Computed values

Q: What does r²SCAN+rVV10 give for monoclinic PaMn2K3Se6 [C2/m, #12]?
A: The energy above hull is 10 meV/atom, the cohesive energy is 4.10 eV/atom, the density is 4.87 g/cm³ and the formation energy with spin-orbit coupling is -1.380 eV/atom.

Q: What does HSE06 give for Ba3SrRe2O9 [P63/m]?
A: The sizes of the largest moments within atomic spheres (Re) is 0.39 μB.

Q: What does r²SCAN+SOC give for monoclinic InRb3Cs2Cl6 [C2/m, #12]?
A: The valence spin splitting is 0.00 meV, the valence spin splitting coefficient α is 0.00 eV Å, the conduction spin splitting is 0.00 meV and the conduction spin splitting coefficient α is 0.00 eV Å.

Q: What does r²SCAN+rVV10 give for monoclinic La4Sb2AsN2 [C2/m, #12]?
A: The mean Bader charge (La) is 1.72 e, the mean Bader charge (Sb) is -0.95 e, the mean Bader charge (As) is -1.66 e and the mean Bader charge (N) is -1.65 e.